Calculated properties

Ga2GeTe (I-42d, tetragonal)
functional: PBEsol
remark: doubtful: two programs disagree under PBEsol
κ_l,avg (300 K): 9.267 W/(m K)
κ_lat ⊥ c at 300 K: 9.468 W/(m K)
lattice thermal conductivity κ_L along c at 300 K: 8.864 W/(m K)
orientation-averaged phonon thermal conductivity at 300 K for isotopically pure material: 9.526 W/(m K)

Cd2MgSe3 (Cmc21, orthorhombic)
functional: PBEsol
κ_l,avg (300 K): 3.954 W/(m K)
orientation-averaged phonon thermal conductivity at 300 K for isotopically pure material: 4.015 W/(m K)

Zr3N4 (R-3m, rhombohedral), under biaxial strain of -0.8% in the (0001) plane
functional: PET-OMAD-S (machine-learned potential)
κ_l,avg (300 K): 9.968 W/(m K)
κ_lat ⊥ c at 300 K: 11.25 W/(m K)
lattice thermal conductivity κ_L along c at 300 K: 7.402 W/(m K)
orientation-averaged phonon thermal conductivity at 300 K for isotopically pure material: 10.14 W/(m K)

MgZn2O3 (Imm2)
functional: PET-OMAD-S (machine-learned potential)
κ_l,avg (300 K): 32.10 W/(m K)
orientation-averaged phonon thermal conductivity at 300 K for isotopically pure material: 34.57 W/(m K)

Mg2SeTe (I-42d), +1.5% biaxial strain in the (100) plane
functional: PET-OMat-S (machine-learned potential)
κ_l,avg (300 K): 9.027 W/(m K)
κ_lat ⊥ c at 300 K: 9.196 W/(m K)
lattice thermal conductivity κ_L along c at 300 K: 8.690 W/(m K)
orientation-averaged phonon thermal conductivity at 300 K for isotopically pure material: 9.349 W/(m K)

half-Heusler CoTiAs, at p = 8 GPa
functional: PET-OMat-S+D3(BJ) (machine-learned potential)
κ_l,avg (300 K): 39.90 W/(m K)
orientation-averaged phonon thermal conductivity at 300 K for isotopically pure material: 40.77 W/(m K)

ordered Mg0.75Zn0.25O (Imm2, orthorhombic), at p = 4 GPa
functional: PET-OMat-S (machine-learned potential)
κ_l,avg (300 K): 24.21 W/(m K)
orientation-averaged phonon thermal conductivity at 300 K for isotopically pure material: 25.14 W/(m K)

6H-SiC (P63mc)
functional: PET-OMat-S (machine-learned potential)
κ_l,avg (300 K): 315.2 W/(m K)
κ_lat ⊥ c at 300 K: 348.8 W/(m K)
lattice thermal conductivity κ_L along c at 300 K: 248.1 W/(m K)
orientation-averaged phonon thermal conductivity at 300 K for isotopically pure material: 353.7 W/(m K)
measured: thermal conductivity = 5 W/(cm K) (6H, 300 K), thermal conductivity = 490 W/(m K) (6H, single crystal, in the basal plane, 300 K, high purity), thermal conductivity = 273 W/(m K) (6H, single crystal, along c, 300 K, semi-insulating)

AlGaBAs3 (P3m1, trigonal), at p = 10 GPa
functional: PET-OMat-S (machine-learned potential)
κ_l,avg (300 K): 17.46 W/(m K)
κ_lat ⊥ c at 300 K: 21.44 W/(m K)
lattice thermal conductivity κ_L along c at 300 K: 9.506 W/(m K)
orientation-averaged phonon thermal conductivity at 300 K for isotopically pure material: 17.67 W/(m K)

MgSrS2O8 (R-3, rhombohedral)
functional: PBEsol
remark: doubtful: two programs disagree under PBEsol
κ_l,avg (300 K): 1.589 W/(m K)
κ_lat ⊥ c at 300 K: 1.800 W/(m K)
lattice thermal conductivity κ_L along c at 300 K: 1.166 W/(m K)
orientation-averaged phonon thermal conductivity at 300 K for isotopically pure material: 1.593 W/(m K)

AlBN2 (P-4m2, tetragonal), at p = 2.5 GPa
functional: PET-OMat-S (machine-learned potential)
κ_l,avg (300 K): 94.07 W/(m K)
κ_lat ⊥ c at 300 K: 102.3 W/(m K)
lattice thermal conductivity κ_L along c at 300 K: 77.55 W/(m K)
orientation-averaged phonon thermal conductivity at 300 K for isotopically pure material: 96.27 W/(m K)

ZnLiNaS2 (P3m1, trigonal)
functional: PET-OMat-S (machine-learned potential)
κ_l,avg (300 K): 2.552 W/(m K)
κ_lat ⊥ c at 300 K: 3.127 W/(m K)
lattice thermal conductivity κ_L along c at 300 K: 1.403 W/(m K)
orientation-averaged phonon thermal conductivity at 300 K for isotopically pure material: 2.585 W/(m K)